DFT results

- (100) MgAgZn2 surface (space group I-4m2), 4.1 Å thin film: r²SCAN work function φ 3.8 eV
- (001) Mn3Co2 surface (space group C2/c), 5.8 Å thin film: PBEsol+SOC (remark: doubtful) work function φ 4.6 eV
- (001) Zr2CoGe surface (space group P2_1/m), 6.9 Å thin film: vdW-DF-cx work function φ 2.7 eV
- BaNi2Si, (100)-cut slab, thickness of about 10 Å, with substitution of the outermost Ba by Sr: PBEsol work function φ 3.3 eV
- (100) Pt4Ni4Ga surface (space group I4/mmm), 7.8 Å thin film: r²SCAN (remark: doubtful) work function φ 4.7 eV
- (110) SrNiIn4 surface (space group Cmcm), 4.3 Å thin film: PBEsol work function φ 3.7 eV
- Hf2In5, (100) film, about 10 Å thick, with Mg for the outermost In: HSE06 work function φ 3.6 eV
- (110) BaPdZn2 surface (space group Cmcm), 11.8 Å thin film: r²SCAN work function φ 3.6 eV
- VSn3S3Se5 (space group Pm), two-dimensional structure, 2-layer stack: r2SCAN+D3(BJ) (remark: doubtful) work function φ 5.8 eV
- HfMn4As2 (space group P42/mnm), (100) surface, 6.9 Å film: PBEsol (remark: doubtful) work function φ 4.3 eV
- (11-20) ordered InP0.8As0.2 surface (space group R-3m), 5.8 Å thin film: r²SCAN work function φ 4.8 eV
- (001) Nb2Sn3 surface (space group Cmce), 10.6 Å thin film: PBEsol work function φ 4.3 eV